## Ta3B2 [P4/mbm]
DFT-HSE06 results
N(E) within ~0.4 eV of E$_{F}$: 0.216 states/eV per atom

## trigonal Pd$_{2}$In$_{3}$ [P-3m1, no. 164], Y substituting for Pd (Y$_{\mathrm{Pd}}$), Y doping level: 16.7%
optB88-vdW results
N(E) within ~0.4 eV of E$_{F}$: 0.417 states/eV per atom

## orthorhombic RuB$_{2}$, Ga substituting for B (Ga$_{\mathrm{B}}$), Ga doping level: 12.5%
DFT-r2SCAN results
N(E) within ~0.4 eV of E$_{F}$: 0.253 states/eV per atom

## SrMgInAl2 [Imm2]
DFT-HSE06 results
N(E) within ~0.4 eV of E$_{F}$: 0.219 states/eV per atom

## monoclinic Mg$_{2}$Ir$_{3}$Zn$_{6}$ [C2/m, no. 12], neutral Ir vacancy (V$_{\mathrm{Ir}}$) (next to 2 Mg and 10 Zn), 33-atom supercell
r2SCAN+SOC results
N(E) within ~0.4 eV of E$_{F}$: 0.379 states/eV per atom

## tetragonal Mn$_{10}$FeNiCo$_{8}$ [I4/mmm, no. 139]
DFT-PBEsol results
N(E) within ~0.4 eV of E$_{F}$: 0.936 states/eV per atom
spin polarization around the Fermi energy: 63.81 %
maximum local spin moment: 2.786 μ_B
ΔE$_{mix}$ vs. P4/mmm Mn$_{5}$FeCo$_{4}$ and P4/mmm Mn$_{5}$NiCo$_{4}$: 5.733 meV per atom

## orthorhombic W$_{2}$C [Pbcn, no. 60]
DFT-HSE06 results
N(E) within ~0.4 eV of E$_{F}$: 0.381 states/eV per atom

## CoPtNiSi3 [R3m], neutral V_Pt, 24-atom cell
DFT-PBEsol results
N(E) within ~0.4 eV of E$_{F}$: 0.515 states/eV per atom

## LaRhAl11 [P-1], neutral Al vacancy (next to 8 Al and 2 Rh), 26-atom cell
MS1 results
N(E) within ~0.4 eV of E$_{F}$: 0.383 states/eV per atom

## monoclinic Ba$_{3}$Zn$_{4}$Ga$_{2}$ [C2/m, no. 12]
DFT-PBEsol results
N(E) within ~0.4 eV of E$_{F}$: 0.892 states/eV per atom

## rock-salt NbC, Ru substituting for Nb (Ru$_{\mathrm{Nb}}$), 1-in-16 replacement
DFT-HSE06 results
N(E) within ~0.4 eV of E$_{F}$: 0.314 states/eV per atom

## In6CN2 [P-1]
r2SCAN+D4 results
N(E) within ~0.4 eV of E$_{F}$: 0.216 states/eV per atom